{"formula": "cubic Zr3TaC4", "sg": "Pm-3m", "xc": "r²SCAN", "calculated bandgap [eV]": 0.00}
{"formula": "film of orthorhombic Rb2ZnCl4 (001) on hexagonal MgTe (10-10)", "xc": "r2SCAN+rVV10 with HSE06 band edges", "hole barrier from the film into the substrate [eV]": -2.45, "electron barrier from the substrate into the film [eV]": 0.396}
{"formula": "film of trigonal SrMg2Sb2 (10-11) on monoclinic CaTiSiO5 (100)", "xc": "r2SCAN+rVV10 with HSE06 band edges", "hole barrier from the film into the substrate [eV]": 4.37, "electron barrier from the substrate into the film [eV]": 0.929}
{"formula": "film of hexagonal CdSe (10-10) on monoclinic SrSiO3 (10-1)", "xc": "r2SCAN+rVV10 with HSE06 band edges", "hole barrier from the film into the substrate [eV]": 2.23, "electron barrier from the substrate into the film [eV]": -2.77}
{"formula": "P4/mmm MnPt(110) on R-3m RbSmO2(10-14)", "xc": "r2SCAN+rVV10", "d_min (film–substrate) [angstrom]": 1.94, "interface dipole potential step ΔV [eV]": 2.93}
{"formula": "MgI2/MoSSe van der Waals heterostructure", "xc": "r2SCAN+rVV10 with HSE06 band edges", "remark": "this method failed a lab check: barrier for holes", "hole barrier from the bottom layer into the top layer [eV]": 1.19}
{"formula": "rhombohedral InF3 (10-11) covered by tetragonal MoSi2 (001)", "xc": "r2SCAN+rVV10", "remark": "this method failed a lab check: work of separation", "separation work [J m-2]": 1.88}
{"formula": "trigonal AgScSe2 (10-10) covered by orthorhombic SnS (100)", "xc": "r2SCAN+rVV10", "separation work [J m-2]": 0.379, "d_min (film–substrate) [angstrom]": 2.84, "interface dipole potential step ΔV [eV]": -0.756}